First-principles data

| compound | space group | case | functional | remark | result |
|---|---|---|---|---|---|
| gaseous GeH4 | - | name: germane | ωB97M-V//ωB97X-D3(BJ) | - | IE_v 12.23 eV |
| the intermediate in the aqueous cleavage of the Zn-O bond of Zn(OH)(H2O)2-OZn(OH)(H2O)2 (a cluster model of an oxide of In, Ga, Zn or Sn, such as IGZO or ITO) by H2SO4 | - | 3 further explicit waters, etchant at 1 mol/L, its parts already together, a path on which the metal first binds the new group; at this point: with the bond whole and a new group other than water on the metal | B3LYP-D4/C-PCM | - | Zn–O distance to the leaving group 1.982 Å |
| CH3C(CH3)(O)N* → CH3C(CH3)O* + N* on Cu(111) | - | - | r2SCAN+rVV10//rev-vdW-DF2 | the same calculation in rev-vdW-DF2 missed its lab check | Ea from the adsorbed reactant 0.84 eV |
| reaction NH3* + O* → NH2* + OH* on Mo(110) precovered with 8.0 O per nm² | - | supercell area of 1.12 nm² | rev-vdW-DF2 | - | stretched N-H bond length in the TS geometry (bond breaking) 1.41 Å; TS H···O distance (bond formation) 1.21 Å; imaginary frequency of the transition state (magnitude, rigid slab) 1349 1/cm; q_Bader(ads) at the TS -1.00 e; zero-point energy correction to the forward activation energy -0.16 eV |
| GaAs | F-43m | interstitial Ni at the Ga core of the 30° Shockley partial, Burgers vector 1/6⟨112⟩, line along ⟨110⟩, glide plane (111), core structure: glide set, with its core atoms paired along the line, one defect per 16.0 Å of line | r²SCAN | this method missed its lab check in Si | dislocation binding energy of the defect with charge 0, positive if attractive 0.59 eV; dislocation binding energy of the defect with charge +1, positive if attractive 0.65 eV |
| ZrCp(NMe2)3 adsorbed on bare Ir(111) | - | adsorbed as the whole molecule, 0.98 per square nanometre | rev-vdW-DF2 | at best metastable, as a reacted form is lower in r2SCAN+rVV10 | shortest bond from adsorbate N to surface Ir 2.20 Å |
| α-quartz SiO2 | - | carbon-phosphorus pair (C_Si–P_Si), charge 0, spin 1/2, about C1 symmetry, nucleus: O with 2 Si at 1.60 Å, 2.89 Å from the atom with the most spin | PBEsol on HSE06 geometries | this charge is never the stable one | ¹⁷O A_iso -24.0 MHz; uniaxial hyperfine constant b of the oxygen-17 nucleus (A∥ = a + 2b) -2.77 MHz; ¹⁷O nuclear quadrupole coupling e²Qq/h -5.25 MHz; spin-up minus spin-down electron count in the atom's Voronoi cell 0.030 electrons |
| clean (111) surface of bixbyite In2O3 | - | reaction In* + iPrOH(g) → In(OiPr)* + H* (on O) at a top In atom (originally bonded to 5 O), 1.78 nm² supercell | rev-vdW-DF2//r2SCAN+rVV10 | not checked against measurements; a state may be metastable | energy change on ligand uptake -0.58 eV |
| two-atom system of uncharged Br and Rh in free space | - | lowest-lying state found, unrestricted orbitals | scalar-relativistic r2SCAN | - | expectation value of S² at a separation of 0.9 Å 0.00; expectation value of S² at a separation of 1 Å 0.00; expectation value of S² at a separation of 1.1 Å 2.01; expectation value of S² at a separation of 1.2 Å 2.01; expectation value of S² at a separation of 1.3 Å 2.01; expectation value of S² at a separation of 1.4 Å 2.01 |
| non-crystalline In–Ga–Zn oxide with [In]:[Ga]:[Zn] = 2:1:1 | - | O atom (bonded to 2 In and 1 Ga; 2.94 Å from the defect) at an O vacancy holding one H (charge +1; as H on metal; the missing O was bonded to 4 In; nearest metals In at 2.0 Å, In at 2.3 Å, In at 2.5 Å, In at 2.7 Å and In at 3.6 Å) | HSE06 on r2SCAN geometries | such values missed their lab check; a learned potential made the glass | oxygen-17 quadrupolar coupling C_Q 6.17 MHz |
| gas-phase DEA channel (CF3)2CHOH + e⁻ → CF3CHOH⁻ (rearranged) + CF3 | - | parent molecule: hexafluoroisopropanol | B2GP-PLYP-D3(BJ)//ωB97X-D3(BJ) | not checked against measurements | 0 K thermochemical threshold energy 1.27 eV |
| gas-phase reaction Ir(hfac)(CO)2 → Ir(hfac)(CO) + CO | - | hfac: hexafluoroacetylacetonato | a collision-limit estimate on ωB97M-V//PBE0-D3(BJ) | not checked against measurements | log10 of an upper bound on the high-pressure rate constant in s⁻¹ at 200 °C -11.9; log10 of an upper bound on the high-pressure rate constant in s⁻¹ at 300 °C -6.6; log10 of an upper bound on the high-pressure rate constant in s⁻¹ at 400 °C -2.9 |
| 3R-MoS2 | R3m | As on Mo's site | r2SCAN+rVV10 | - | QTAIM charge of the As atom with the defect in the 0 charge state 0.95 e; QTAIM charge of the As atom with the defect in the -1 charge state 0.96 e; QTAIM charge of the As atom with the defect in the -2 charge state 0.91 e |
| cyclo[C(CH2CH3)CH2CH2CH2CH] ring adsorbed on Si-terminated IrSi(011) (b < a < c setting) | - | - | detailed balance with unit sticking on rev-vdW-DF2 | this method missed its lab check on binding energies | log10(k_des/s⁻¹) at 200 °C 6.0; log10(k_des/s⁻¹) at 300 °C 8.1; log10(k_des/s⁻¹) at 400 °C 9.6 |
| Σ5 (210)[001] symmetric tilt coincidence-site-lattice boundary in CsCl-type NiAl with P occupying the Ni site | - | solute on the Ni site 0.5 Å away from the interface plane, boundary area of 0.73 nm² per solute atom | r²SCAN | not checked against measurements; the solute relaxes over 1 Å off that site | segregation energy from substitutional solution in the NiAl bulk (negative when the solute is bound) -1.16 eV |
| non-crystalline In–Ga–Zn oxide with [In]:[Ga]:[Zn] = 10:1:1 | - | O atom (bonded to 4 In; 3.53 Å from the defect) at interstitial H (charge +1; as a hydroxyl; nearest metals In at 2.7 Å, In at 2.7 Å, In at 2.8 Å, In at 2.8 Å and In at 2.9 Å) | r²SCAN | such values missed their lab check; a learned potential made the glass | oxygen-17 quadrupolar coupling C_Q 2.05 MHz; asymmetry ηQ of the quadrupole coupling tensor 0.60 |
| Si2Cl6 adsorbed on Si-terminated tetragonal MoSi2(112) precovered with 9.7 O per nm² | - | 1.24 nm² cell | rev-vdW-DF2 | the surface itself rearranges; the layer rearranges into a lower form than its reference; the search may have missed a lower arrangement of the layer; may include a further rebuilding of the surface | adsorbate net charge from Bader charge analysis 0.03 e; Δφ on adsorption -0.42 eV; largest harmonic frequency of the adsorbed species 590 1/cm |
| (0001) surface of ruthenium carrying 4.0 O per nm² on the terrace | - | etch step *RuO + *O → RuO2(g) (the Ru is an adatom, and takes O from the terrace), 1.01 nm² supercell | rev-vdW-DF2//r2SCAN+rVV10 | not checked against measurements | Ea 0.44 eV; Ea,rev (from the adsorbed products) 0.27 eV |
| InGaZnO4 | P2/m, No. 10 | silicon-vacancy pair (Si_Ga–V_Ga), row-ordered Ga/Zn, charge state -2 | r²SCAN | - | Bader charge on a single O atom at 1.1 Å from the defect centre -1.50 e; Bader charge on a single O atom at 2.3 Å from the defect centre -1.51 e; Bader charge on a single O atom at 2.4 Å from the defect centre -1.49 e; Bader charge on a single O atom at 2.6 Å from the defect centre -1.23 e; Bader charge on a single Zn atom at 2.7 Å from the defect centre 1.35 e; Bader charge on a single O atom at 2.7 Å from the defect centre -1.25 e |
| polar orthorhombic (Pca21) ZrO2 with Ge on 3.12% of the cation sites | - | stress-free, one quasi-random Zr31GeO64 cell, uniform polarization reversal with oxygen crossing the cation planes, through Pbcm | GGA-PBEsol | the same calculation in r2SCAN+rVV10 missed its lab check; real films switch at far lower fields | intrinsic switching field from the maximum slope of the energy path, forward 14.6 MV/cm; intrinsic coercive field from the maximum slope of the switching path, backward 14.5 MV/cm |
| reaction [Ru(H2O)6]³⁺ + NH2OH ⇌ [Ru(NH2OH)(H2O)5]³⁺ + H2O in aqueous solution | - | ligand, in any protonation state: hydroxylamine | ωB97M-V/SMD//B3LYP-D4 with no outer waters | this method missed its lab check; the method's mean absolute error on like measurements is 8.1 log units | decadic logarithm of the complexation constant at 25 °C 9.9; standard Gibbs free energy change for the reaction at 25 °C -56.8 kJ mol⁻¹ |
| first intermediate in the aqueous cleavage of the Si-O bond of Si(OSi(OH)3)(OH)2-OSi(OH)3 (a cluster model of SiO2) by HF2⁻ | - | 3 further explicit waters, etchant at 1 mol/L, associative path; at this point: adduct | B3LYP-D4/C-PCM | - | Si–O distance to the leaving group 1.725 Å; new Si–F bond length 1.737 Å; ∠(new ligand–central atom–leaving group) 177 deg |
| amorphous In-Ga oxide (In:Ga = 1:2) | - | Ga atom (bonded to 4 O at 1.82 to 1.92 Å) (the higher in coupling of 2 such), defect-free, quenched sample 2 | r²SCAN | such values missed their lab check; a learned potential made the glass | nuclear quadrupole coupling constant C_Q of ⁷¹Ga 20.3 MHz; asymmetry ηQ of the quadrupole coupling tensor 0.84 |
| wurtzite Al0.67Sc0.33N with La on 16.7% of the cation sites | - | (0001) film at +2% biaxial strain, one quasi-random Al24Sc16La8N48 cell | r2SCAN+rVV10 | - | unit-cell volume per cation site 26.49 Å³; lattice constant ratio (c/a) 1.445; mean wurtzite internal parameter u 0.4107; in-plane film stress, averaged over the two in-plane directions (tensile > 0) 3.8 GPa |
| non-crystalline In–Ga–Zn oxide with [In]:[Ga]:[Zn] = 1:3:2 | - | O atom (bonded to 2 Ga and 1 Zn; 3.53 Å from the defect) at interstitial H (charge +1; as a hydroxyl; nearest metals Ga at 2.4 Å, In at 2.7 Å, In at 2.7 Å, Ga at 3.0 Å and Zn at 3.3 Å) | r²SCAN | not checked against measurements; a learned potential made the glass; without the cell's charged background, about 0.2 eV higher per unit of positive charge; with the core hole its sign may differ | initial-state O 1s core-level binding energy shift relative to the O average in the defect-free film 0.11 eV; O 1s BE shift (initial state only, same atom, defective minus pristine) 0.06 eV |
| ordered Ge0.25Si0.75 | P-4m2, No. 115 | magnesium replacing germanium (Mg_Ge), chemically ordered alloy | G₀W₀@r2SCAN + r2SCAN relaxation energies | a charge may not be stable; not converged with the cell's size; not checked against measurements | charge-state transition level (1-/2-) referenced to the VBM 0.77 eV |
| amorphous MoO3 with 4.1 OH/nm² (model of the native oxide on Mo) | - | reaction Ru(tmm)(CO)3 → Ru(tmm)(CO)2* + CO (Ru(tmm)(CO)3 = tricarbonyl(trimethylenemethane)ruthenium) at a full inhibitor layer of (dimethylamino)trimethylsilane (bound by SiMe3(NMe2) + H* → SiC3H9* + C2H7N; 2.7 per nm²), less one molecule per cell,, surface cell area 1.46 nm² | optB88-vdW//r2SCAN+rVV10 | not checked against measurements; one patch of a glass that a learned potential made | energy of the adsorbed products relative to the separated reactants 0.08 eV; reaction energy between isolated reactants and isolated products 0.31 eV |
| Si27C18O45H54 model of organosilicate glass (SiCOH) with a methyl-to-silicon ratio of 2:3 | - | reaction Si-O + H2O → Si-OH + H-O of one molecule with one Si-O bond, a single typical 1.61 Å bond between the attacked Si (bound to 4 O) and the leaving O (bound to 2 Si, bond angle 145°) | r2SCAN on r2SCAN+rVV10 geometries | not checked against measurements; the glass is a bond-switching model | energy of the molecular precursor state relative to the gas-phase molecule plus the empty glass -0.34 eV |
| gas-phase dissociation HfCl4(NCMe)⁺ → HfCl4⁺ + MeCN | - | NCMe: acetonitrile | ωB97M-V//ωB97X-D3(BJ) | not checked against measurements | E_diss at 0 K 2.51 eV |
| Zr(CH3)Cl3···Al(CH3)2Cl product complex formed by gas-phase ligand exchange between ZrCl4 and Al(CH3)3 | - | singlet spin state | ωB97X-D3(BJ) | - | molar entropy at 298 K and 1 bar referenced to the isolated reactants -147.3 J/(mol K); Cl–Al bond length (additional bond between the reactants) 2.30 Å; Mayer bond order (MBO) of the additional Cl–Al bond linking the reactants 0.58; Hirshfeld charge of the first reactant fragment 0.02 e |
| HfO2, polar orthorhombic phase (Pca21) | - | film orientation (111), biaxial strain +2%, domain state: single, tensor axes: 1 = long axis, 3 = P direction from the fluorite reference | r²SCAN | not checked against measurements | elastic constant C11 287 GPa; elastic constant C22 394 GPa; elastic constant C33 392 GPa; elastic constant C23 116 GPa; elastic constant C13 69 GPa; elastic constant C12 100 GPa |
| beta-Si3N4 | - | sulfur replacing nitrogen (S_N), nitrogen site having 3 silicon neighbours, mean distance 1.74 Å, excess of spin-up over spin-down worth 1 μB at charge -2 and 0 μB at charge -3, charge -2 relaxed to a metastable form | HSE | it has rearranged away from the named sites; one charge is never the lowest (negative U); such barriers missed their lab check, and real ones can be far lower | classical electron trapping barrier from configuration-coordinate potential energy curves, defect charge -2 before capture 0.02 eV; electron capture barrier from Marcus theory (initial charge state -2) 0.03 eV; Marcus barrier height for hole trapping at the defect with charge -3 1.63 eV |